compound, space group, case, method, remark, result, expt.
HfSiC2, R3m, "(11-20) surface, 6.6 Å film", GGA-PBEsol, -, surface energy σ 1.7 J/m^2, -
Zn2SnO4, Pbam, -, GGA-PBE, -, cell volume per atom 12 Å³/atom, -
Hf3SeS5, P31m, -, PBE+D3(BJ), -, cell volume per atom 22 Å³/atom, -
PdPtTe2S2, -, two-dimensional crystal, GGA-PBEsol, -, calculated band gap Eg 1.1 eV, -
TaSiC2, P63mc, "nitrogen substitutional on carbon (N(C)) (next to 4 Ta), 1 in every 24 substituted", GGA-PBEsol, -, mean density of states in a window of roughly ±0.4 eV centred on EF 0.282 states/eV per atom, -
α-SnO, P4/nmm, "sheet, 5 layers", optB88-vdW, -, cleavage energy Ecl 0.5 J/m^2, -
FeNiB2, Pmn21, "(010) surface, 10.4 Å film", GGA-PBEsol, doubtful: it includes the strain energy of another functional's geometry, surface energy σ 2.8 J/m^2, -
MoSeTe, -, two-dimensional crystal, PBE+SOC, doubtful, electron affinity 3.5 eV, -
zinc-blende GaAs, F-43m, "(110) surface, 4.0 Å film", PBE+D3(BJ), -, surface energy σ 0.7 J/m^2, "surface energy = 0.86 J/m² (zinc-blende, (110) face)"
Ru3Cu, P-6m2, "(11-20) surface, 6.8 Å film", GGA-PBE, -, WF 4.4 eV, -
Ba2CuO3, Immm, "neutral barium vacancy defect (Vac(Ba)), 30-atom supercell, elemental reference states", GGA-PBEsol, doubtful, formation enthalpy 5.8 eV, -
Ga5AlN6, Cm, -, GGA-PBEsol, -, calculated widest DOS gap near the Fermi level EF 2.209 eV; calculated energy gap between occupied and unoccupied states 2.209 eV, -